{"compound": "MgCuSn2", "space_group": "Cmcm, #63", "method": "LDA", "mean atomic volume [Å³ per atom]": 21}